DFT results

Crystal, Symmetry, Theory, Remark, Formation energy per atom [eV atom⁻¹]
BaAgSi6, P4/mmm, HSE06, -, 0.17
Ga5P4Sb, No. 119, optB88-vdW, -, -0.32
MoHf2Sb, No. 123, rVV10, -, -0.21
Hf3S4Se2, No. 8, vdW-DF-cx, doubtful: it includes the strain energy of another functional's geometry, -1.68
Cu2Au3, No. 12, r²SCAN, -, -0.03
Pt5W, No. 189, r²SCAN, -, -0.18
InAt3, No. 12, rVV10, -, -0.51
CuYS2, No. 10, r2SCAN+D3(BJ), -, -1.67
Ga4NAs2P, No. 121, PBEsol, -, -0.27
LuTaO4 (lutetium orthotantalate), No. 119, LDA, -, -3.54
Ni2Ta, No. 227, PBEsol, -, -0.27
TaAl3O7, No. 20, HSE06, -, -2.66